{"compound": "MgLiBN2(1 0 0) slab", "space_group": "I-4m2", "system": "3.8 Å thick layer", "method": "rMS-RPBEl", "IP [eV]": 4.5}
{"compound": "PbClI", "space_group": "P3m1", "system": "sheet, 4L", "method": "r²SCAN+rVV10", "remark": "doubtful", "IP [eV]": 6.5}
{"compound": "CsClF2(1 0 0) slab", "space_group": "C2/m", "system": "12.5 Å thick layer", "method": "TPSS", "IP [eV]": 7.0}
{"compound": "Cd2OSe(1 0 0) slab", "space_group": "Cmc21", "system": "9.3 Å thick layer", "method": "BEEF-vdW", "IP [eV]": 5.7}
{"compound": "rock-salt KBr", "space_group": "Fm-3m", "system": "(001) surface, 13.1 Å film", "method": "DFT (PBEsol)", "IP [eV]": 6.0, "lab value": "KBr (Fm-3m): ionisation energy = 8.37 eV (photoelectric threshold)"}
{"compound": "SnCuScS3(1 1 0) slab", "space_group": "Cmc21", "system": "10.8 Å thick layer", "method": "HSE12", "IP [eV]": 5.8}
{"compound": "ScYN2(0 0 1) slab", "space_group": "I41/amd", "system": "9.3 Å thick layer", "method": "HISS", "IP [eV]": 4.0}
{"compound": "Rb2CdSnTe4", "space_group": "I-42m", "system": "(100) surface, 13.1 Å film", "method": "HISS", "IP [eV]": 6.0}
{"compound": "Sn3HfS4Se4", "space_group": "Cm", "system": "sheet, 2L", "method": "HSE06+D3", "IP [eV]": 6.8}
{"compound": "Ga4BP5", "space_group": "R3m", "system": "(11-20) surface, 3.7 Å film", "method": "DFT (r2SCAN)", "IP [eV]": 5.8}
{"compound": "K5HBr4(0 0 1) slab", "space_group": "I4/mmm", "system": "16.0 Å thick layer", "method": "optB88-vdW", "IP [eV]": 4.2}
{"compound": "SrTa2O6", "space_group": "P-31m", "system": "(11-20) surface, 7.9 Å film", "method": "DFT (PBEsol)", "IP [eV]": 7.6}